Calculated properties

## extra Sr atom in methyl-doped organosilicate glass (SiCOH) at one CH3 to three Si, energetically preferred site of each cell, arithmetic mean over cells
HSE06 on r²SCAN geometries results
remark: not checked against measurements; the glass is a bond-switching model
(2+/0) charge transition level above the VBM: 4.54 eV